We ran GGA-PBEsol on the tantalum tungsten selenide Ta3WSe8 (space group #65) and found that its DOS near E_F (about ±0.4 eV) is 0.570 states/eV per atom.